First-principles data

crystal & case & theory & remark & bond dissociation enthalpy at 298 K [kJ/mol] \\
\hline
gas-phase reaction ZnCl(Me-amd) → ZnCl + Me-amd & Me-amd: N,N'-dimethylacetamidinato & r2SCAN-D4//PBE0-D3(BJ) & not checked against measurements & 339.3 \\